First-principles data

Crystal, Space group, Case, Functional, Remark, ²⁹Si isotropic hf coupling (A_xx + A_yy + A_zz)/3 [MHz], ²⁹Si anisotropic hyperfine parameter b (with A∥ = a + 2b) [MHz]
diamond cubic silicon, "Fd-3m, #227", "Al–Al complex (AlSi–AlSi), charge -1, spin 1/2, about D3d symmetry, nucleus: Si with 4 Si at 2.35 to 2.36 Å, 3.74 Å from the atom with the most spin, mean of 6 alike", HSE, the isotropic part lacks core polarization, -16.7, -3.44
4H-silicon carbide, "P6_3mc, #186", "F–vacancy complex (FC–VSi), 4H polytype, charge +1, spin 1, on the hexagonal site of Si and the quasi-cubic site of C, about Cs symmetry, nucleus: Si with 4 C at 1.83 to 1.91 Å, 1.83 Å from the atom with the most spin, mean of 2 alike, the lower in isotropic coupling's size of 2 such", r²SCAN on HSE06 geometries, the isotropic part lacks core polarization, 11.8, -0.27
beta-silicon nitride, -, "Ti interstitial (Ti_i), charge 0, spin 1, about Ci symmetry, nucleus: Si with 4 N at 1.73 to 1.74 Å, 3.47 Å from the atom with the most spin, mean of 2 alike, the lower in isotropic coupling's size of 2 such", PBEsol on HSE06 geometries, this charge is never the stable one; the isotropic part lacks core polarization, -4.57, 0.49
α-quartz silica, -, "C substituting for Si (CSi), charge -1, spin 1/2, about C1 symmetry, nucleus: Si with 4 O at 1.61 to 1.63 Å, 2.63 Å from the atom with the most spin", HSE, this charge is never the stable one; the isotropic part lacks core polarization, -16.7, -2.01